DFT results

amorphous InGaZnO4 (cooled at 3 K/ps), O atom (bonded to 1 In, 2 Ga and 1 Zn; 3.79 Å from the defect) at an O vacancy holding one H (charge +1; as H on metal; the missing O was bonded to 3 Ga; nearest metals Ga at 1.6 Å, Ga at 2.1 Å, Ga at 2.7 Å, Ga at 2.8 Å and In at 3.3 Å) by LAK on r2SCAN geometries (remark: such values missed their lab check; a learned potential made the glass; includes a lasting rearrangement of the glass) → NQCC C_Q for ¹⁷O -2.79 MHz